Within DFT-r2SCAN, CsZn4As3 in P4/mmm, no. 123 is found to have a ∂E$_{g}$/∂p of 22.4 meV/GPa, a calculated bandgap volume deformation potential α$_{V}$ of -0.83 eV, a calculated dE_g^dir/d ln V of -0.83 eV and an incompressibility K of 37.1 GPa.
Pd$_{12}$PtAg$_{3}$ in P4/mmm, tetragonal was studied in DFT-r2SCAN, where its DOS at E$_{F}$ equals 1.01 per eV per atom.
Within DFT-r2SCAN, Cu$_{4}$AuAl in C2/m, monoclinic is found to have an average net Bader charge per Cu atom of -0.16 e, an average net Bader charge per Au atom of -1.02 e and an average net Bader charge per Al atom of 1.66 e.
Within r²SCAN+rVV10 shifted to the HSE06 gap, C$_{8}$H$_{4}$MnO$_{4}$ in P2/c, monoclinic is found to have a n(0) of 1.81, a high-frequency dielectric constant of 3.28, a real part of the complex refractive index at 589 nm of 1.86, a birefringence Δn at long wavelengths of 0.352, a birefringence at a wavelength of 589 nm of 0.396 and an Abbe number V$_{d}$ of 20.
Within r²SCAN+rVV10, BaNbAs in P4/nmm, tetragonal is found to have a DOS at E$_{F}$ of 0.27 per eV per atom.
Cs$_{3}$Rb$_{3}$ZnF$_{8}$ in R$\bar{3}$m, rhombohedral was studied in DFT-r2SCAN, where its ΔE(VB1–VB2) equals 0.00 eV.
Within DFT-r2SCAN, CuPd$_{3}$Se$_{6}$ in R3, rhombohedral is found to have an atomic volume of 20.0 A^3/atom.
Within r²SCAN shifted to the HSE06 gap, Rb$_{2}$Pd$_{3}$ZrS$_{6}$ in Fmmm, orthorhombic is found to have a refractive index at 589 nm for light polarized along a of 2.93, an index of refraction along b at a wavelength of 589 nm of 2.60 and a real part of the refractive index for E ∥ c at 589 nm of 2.88.
Within DFT-r2SCAN, Ca$_{2}$Zn$_{5}$Si$_{3}$ in P4mm, tetragonal is found to have an average net Bader charge per Ca atom of 1.40 e, an average net Bader charge per Zn atom of -0.07 e and an average net Bader charge per Si atom of -0.81 e.
Co$_{2}$GeS$_{4}$ in Fd$\bar{3}$m, cubic was studied in DFT-r2SCAN, where its occupied S 3p band centre relative to E$_{F}$ equals -4.65 eV.
Rb$_{2}$NaZrOF$_{5}$ in I4mm, tetragonal was studied in DFT-r2SCAN, where its hole effective mass m$_{h}$* in the (001) plane equals 4.8 m0 and its hole effective mass along [001] equals 13 m0.
C$_{20}$H$_{30}$Cl$_{2}$O$_{2}$P$_{2}$Pt in P$\bar{1}$, triclinic was studied in r²SCAN+rVV10, where its bulk modulus equals 11 GPa.
Within r²SCAN + SOC, KIn$_{3}$O$_{2}$F$_{6}$ in P$\bar{3}$m1, trigonal is found to have a valence-band spin splitting of 0.00 meV, a spin-splitting parameter α of the valence band of 0.00 eV Å, a spin splitting of the conduction band of 0.00 meV and a spin-splitting coefficient α$_{CB}$ of 0.00 eV Å.
Y$_{3}$ZnIn$_{3}$ in C2/m, monoclinic was studied in DFT-r2SCAN, where its calculated E$_{gap}$ equals 0.00 eV.
Li$_{4}$MoO$_{5}$ in P$\bar{1}$, triclinic was studied in r²SCAN shifted to the HSE06 gap, where its n(0) equals 2.12, its high-frequency dielectric constant equals 4.48, its real part of the complex refractive index at 589 nm equals 2.19, its birefringence Δn at long wavelengths equals 0.145, its birefringence at a wavelength of 589 nm equals 0.174 and its Abbe number V$_{d}$ equals 20.
Re$_{3}$Se$_{4}$Cl in P$\bar{1}$, triclinic was studied in r²SCAN+rVV10, where its valence band DOS mass equals 1.3 m0, its VB effective density of states at 300 K equals 3.6e+19 cm⁻³ and its ΔE(VB1–VB2) equals 0.03 eV.